Calculated properties

| Compound | Symmetry | Case | Functional | Remark | Result |
|---|---|---|---|---|---|
| the gas-phase dissociative ionization e⁻ + Si3H8 → SiH(SiH3)2 + H⁺ + 2 e⁻ | - | - | PBE0-D3(BJ)//ωB97X-D3(BJ) | not checked against measurements | E<sub>th</sub> (thermochemical, 0 K) 17.12 eV |
| the reaction Mo(Cp)* + O* → Mo(cyclo[CCHCHCHCH])* + OH* on Mo(110) | - | - | rev-vdW-DF2 | the barrier may be far too high, as the path may not begin at the reactant's lowest pose | C–H distance in the transition state, breaking bond 1.49 Å; H···O distance in the TS geometry (bond making) 1.22 Å; ν<sub>imag</sub> of the transition state (magnitude, slab frozen) 1368 cm^-1; net charge on the adsorbate at the saddle point (Bader partitioning) -1.55 e; zero-point energy correction to the forward activation energy -0.10 eV |
| amorphous InGaZnO4 of low density (5.53 g/cm³) | - | O atom (bonded to 1 In, 1 Ga and 2 Zn; 2.44 Å from the defect) at an O vacancy (charge 0; the missing O was bonded to 2 In, 1 Ga and 1 Zn; nearest metals Ga at 1.4 Å, Zn at 1.6 Å, In at 2.5 Å, In at 2.9 Å and Ga at 3.1 Å) | r2SCAN | such values missed their lab check; a learned potential made the glass; the sign means little, as η is near 1 | C_Q (e²qQ/h) of ¹⁷O 2.61 MHz; EFG asymmetry parameter η 0.96 |
| (Al, Ta) co-doped SrTiO<sub>3</sub> perovskite (1 Al and 1 Ta on Ti sites per 4 f.u.) | - | lowest-energy configuration found, zero stress, space group P4/m, pseudocubic axes with a ≤ b ≤ c | PBEsol on r2SCAN+rVV10 geometries | not checked against measurements | average strontium Born charge along a 2.53 e; average Z*<sub>bb</sub>(Sr) 2.53 e; avg. Sr Born effective charge (BEC, cc component) 2.63 e; average tantalum Born charge along a 8.04 e; average Z*<sub>bb</sub>(Ta) 8.04 e; avg. Ta Born effective charge (BEC, cc component) 6.15 e |
| Si<sub>2</sub>N<sub>2</sub>O | Cmc2<sub>1</sub>, orthorhombic | hydrogen–phosphorus complex (H<sub>i</sub>–P<sub>Si</sub>), charge +1, spin 1/2, about C1 symmetry, nucleus: Si with 1 O at 1.62 Å and 3 N at 1.72 to 1.74 Å, 2.82 Å from the atom with the most spin | PBEsol on HSE06 geometries | this charge is never the stable one; the isotropic part lacks core polarization | ²⁹Si isotropic hyperfine coupling constant -1.35 MHz; anisotropic ²⁹Si hyperfine constant b (A∥ = a + 2b) -0.58 MHz |
| YAlSi | Cmcm, orthorhombic | r2SCAN-relaxed structure, a < c < b | r2SCAN | - | ρ₀λ product along a (constant mean free path approximation) 13.2 ×10⁻¹⁶ Ω m²; ρλ along the b axis at constant λ 34.4 ×10⁻¹⁶ Ω m²; c-axis ρ₀λ figure of merit in the constant-mean-free-path approximation 20.3 ×10⁻¹⁶ Ω m²; resistivity-mean free path product ρλ in the constant-λ approximation (from the orientationally averaged conductivity) 19.5 ×10⁻¹⁶ Ω m² |
| hydroxylated m-HfO<sub>2</sub>(-111) with terminal and bridging OH coverages of 2.3 and 2.3 nm⁻² | - | surface O atom (bonded to 3 Hf, and to Si of the adsorbate; 1.2 Å below the adsorbate-free surface's top heavy atom) beside intact adsorbed SiF4, adsorbed at an areal density of 0.76/nm² | HSE06 ΔSCF on r2SCAN+rVV10 geometries | its lab check passed, but had no case like this | O 1s core ionization energy (relative to the vacuum level of the surface with no adsorbate, calibrated using one experimental peak) 535.82 eV; O 1s relative binding energy (substrate line set to zero) 0.62 eV |
| first transition state in the aqueous oxidation of the Si-Ge bond of SiH(SiH3)2-GeH3 (a cluster model of SiGe) by H2O2 | - | 3 further explicit waters, etchant at 1 mol/L, multistep oxidation; at this point: Si-O forms and 2 H transfers | ωB97M-V/SMD//B3LYP-D4 | - | WBI(Si–Ge_leaving) 0.73; charge of the central Si in Knizia's intrinsic atomic orbital scheme 0.33 e; net atomic charge of the leaving Ge from IAO population analysis 0.00 e; Wiberg index of the developing Si···O bond 0.32 |
| bond scission of adsorbed SiH<sub>3</sub>SiH<sub>2</sub>SiH<sub>2</sub> that gives SiH<sub>3</sub>SiH<sub>2</sub>* and SiH<sub>2</sub>* on the Si-terminated (111) surface of CoSi<sub>2</sub> | - | - | rev-vdW-DF2 | - | silicon–silicon distance in the transition structure (bond being broken) 2.60 Å; ν<sub>imag</sub> of the transition state (magnitude, slab frozen) 89 cm^-1; net charge on the adsorbate at the saddle point (Bader partitioning) 0.12 e; zero-point energy correction to the forward activation energy -0.01 eV |
| β-phase Si<sub>3</sub>N<sub>4</sub>(0001) with 6.0 NH<sub>2</sub> and 6.0 NH per nm² and 4.0 HCl per nm² adsorbed on it | - | 1.50 nm² supercell | r2SCAN+rVV10 | - | valence band maximum of the slab's upper half relative to vacuum -6.23 eV; conduction band edge of the slab's upper half on the absolute (vacuum) scale -1.12 eV |
| ε-Ti2N | P42/mnm | - | RPBE//rev-vdW-DF2 | not checked against measurements | harmonic formation enthalpy at 298 K relative to solid Ti and gaseous N<sub>2</sub> at 1 bar -1.182 eV per atom |
| amorphous In-Ga oxide (In:Ga = 1:2) | - | O atom (bonded to 1 In and 2 Ga; 3.45 Å from the defect) at an O vacancy holding one H (charge +1; as H on metal; the missing O was bonded to 2 In and 2 Ga; nearest metals Ga at 1.8 Å, Ga at 2.2 Å, In at 2.3 Å, In at 2.7 Å and Ga at 3.5 Å) | HSE06 on r2SCAN geometries | such values missed their lab check; a learned potential made the glass; includes a lasting rearrangement of the glass | C_Q (e²qQ/h) of ¹⁷O 5.97 MHz |
| amorphous Al<sub>2</sub>O<sub>3</sub> surface with an OH density of 7.2 nm⁻² | - | MoO2Cl2 adsorbed on a full inhibitor layer of benzenethiol (bound by PhSH + OH* → C6H5S* + H2O; 2.7 per nm²), less one molecule per cell,, surface cell area 1.11 nm² | optB88-vdW//r2SCAN+rVV10 | not checked against measurements; one patch of a glass that a learned potential made; the slab has a lower form | energy change on adsorption of the intact molecule (negative if bound) -1.44 eV |
| reaction Al(CH3CH(CH2)CH3)3* → Al(CH3CH(CH2)CH3)2* + CH3CH(CH2)CH3* on Al/Ni-terminated NiAl(110) precovered with 1.8 (Cp) per nm² | - | supercell area of 1.64 nm² | harmonic transition-state theory on rev-vdW-DF2 | this method missed its lab check on clean surfaces' barriers; an adsorbed state may be short-lived; the saddle has no imaginary mode on a rigid slab; getting through the layer probably has a higher barrier; may be too fast, as any rise to the separated fragments isn't counted | log10 k<sub>fwd</sub> (s⁻¹) at 200 °C 8.0; log10 k<sub>fwd</sub> (s⁻¹) at 300 °C 8.6; log10 k<sub>fwd</sub> (s⁻¹) at 400 °C 8.9 |
| Cu_4 on O-terminated TiN(111), O filling every site of the next N layer | - | no chemical reaction with the support | RPBE | the same calculation in r2SCAN+rVV10 missed its lab check; an idealized termination | energy of the heaped or upright form less the flat-lying form -0.68 eV |
| inward migration of N at the IrSi(011) surface with Si termination | - | axes b < a < c, 1.3 N atoms/nm², from its most stable site up to 2.15 Å deep to that 2.15 to 4.3 Å deep | RPBE on rescaled rev-vdW-DF2 geometries | not checked against measurements; a whole plane shifted sideways, so it may depend on the slab's size | overall energy barrier without zero-point correction 1.04 eV |